DFT-r2SCAN predicts that Sc2Au3 (I4/mmm) has an elastic stiffness C11 of 154 GPa, an elastic stiffness C12 of 114 GPa, an elastic stiffness C13 of 95.7 GPa, an elastic stiffness C33 of 186 GPa, an elastic stiffness C44 of 49.1 GPa and an elastic stiffness C66 of 79.3 GPa.